Computed values

α-TeO2 (P41212), Ca substituting for Te, 1 in 8 by MS2 (remark: doubtful: it includes the strain energy of another functional's geometry) -> substitution energy -3.60 eV
Mg2RuH4 (No. 63), Li-on-Mg substitution (Li(Mg)), substituted fraction x = 1/16 by PET-MAD-S 1.6 (machine-learned potential) -> substitution energy 0.30 eV
Pt2Al3 (No. 164), Ga-on-Al substitution (Ga(Al)) (6-fold site), substituted fraction x = 1/27 by DFT-LDA (remark: doubtful: it includes the strain energy of another functional's geometry) -> substitution energy 0.71 eV
Cu2CdSiSe4 (Pmn21), B substituting for Si, 1 in 4 by r2SCAN meta-GGA -> substitution energy 1.22 eV
Sr9In3O2 (No. 164), Ca-on-Sr substitution (Ca(Sr)) (12-fold site), substituted fraction x = 1/18 by HSE06 hybrid DFT -> substitution energy -0.21 eV
GaAl2N2As (No. 156), Hg-on-Al substitution (Hg(Al)) (site 3 of 4), substituted fraction x = 1/16 by HSE06 hybrid DFT (remark: doubtful: it includes the strain energy of another functional's geometry) -> substitution energy 3.46 eV
Y5Ag2In (No. 140), Mg-on-In substitution (Mg(In)), substituted fraction x = 1/4 by SOGGA (remark: doubtful: it includes the strain energy of another functional's geometry) -> substitution energy 1.32 eV
stannite CZTS, Ge-on-Zn substitution (Ge(Zn)), substituted fraction x = 1/4 by HSE06 hybrid DFT -> substitution energy 2.56 eV
delafossite silver indium oxide (No. 166), Li-on-Ag substitution (Li(Ag)), substituted fraction x = 1/7 by DFT (PBEsol) -> substitution energy -2.38 eV
Ti4TaAl5 (P4/mmm), Ga substituting for Al (site 2 of 3), 1 in 20 by r2SCAN meta-GGA -> substitution energy 0.00 eV
Zr4PN2 (No. 63), C-on-N substitution (C(N)), substituted fraction x = 1/8 by r2SCAN meta-GGA -> substitution energy 1.45 eV
PbZnSeTe, In substituting for Pb in a sheet, 1 in 9 by r2SCAN meta-GGA -> substitution energy 0.16 eV
rhombohedral perovskite LaCuO3, Al-on-Cu substitution (Al(Cu)), substituted fraction x = 1/8 by DFT (PBEsol) (remark: doubtful) -> substitution energy -5.84 eV
MgSc2Ni (No. 123), Zn-on-Mg substitution (Zn(Mg)), substituted fraction x = 1/8 by DFT (PBEsol) -> substitution energy -0.32 eV
RbAuC2 (No. 123), Na-on-Rb substitution (Na(Rb)), substituted fraction x = 1/8 by HSE06 hybrid DFT -> substitution energy 0.60 eV
KGeTaS5 (No. 2), Hf-on-Ta substitution (Hf(Ta)), substituted fraction x = 1/6 by r2SCAN meta-GGA -> substitution energy -0.47 eV
In5AlP4Sb2 (No. 1), Sn-on-In substitution (Sn(In)) (site 1 of 5), substituted fraction x = 1/20 by r2SCAN meta-GGA (remark: doubtful) -> substitution energy 0.90 eV
strontium dialuminate (No. 15), Na-on-Sr substitution (Na(Sr)), substituted fraction x = 1/4 by N12 (remark: doubtful: it includes the strain energy of another functional's geometry) -> substitution energy 4.97 eV
YRh2PtB (No. 10), Zr-on-Y substitution (Zr(Y)), substituted fraction x = 1/6 by r²SCAN+SOC (remark: doubtful: it includes the strain energy of another functional's geometry) -> substitution energy 0.83 eV
palmierite-type Ba3Nb2O8 (No. 166), Si-on-O substitution (Si(O)) (2-fold site), substituted fraction x = 1/32 by MACE-MPA-0 (machine-learned potential) -> substitution energy 7.54 eV
TaPt2Ni (Pmmn), Nb substituting for Ta, 1 in 8 by PET-OMat-S (machine-learned potential) -> substitution energy 0.28 eV
SnSb3 (No. 25), As-on-Sb substitution (As(Sb)) (next to 2 Sb and 4 Sn), substituted fraction x = 1/24 by r²SCAN+SOC (remark: doubtful: it includes the strain energy of another functional's geometry) -> substitution energy -0.07 eV
MgCu5O8 (No. 119), Au-on-Cu substitution (Au(Cu)) (4-fold site), substituted fraction x = 1/10 by DFT (PBEsol) (remark: not the ground state) -> substitution energy 2.16 eV
BeAs2 (No. 15), Pb-on-As substitution (Pb(As)) (site 2 of 5), substituted fraction x = 1/16 by HSE06 hybrid DFT (remark: doubtful: it includes the strain energy of another functional's geometry) -> substitution energy 1.80 eV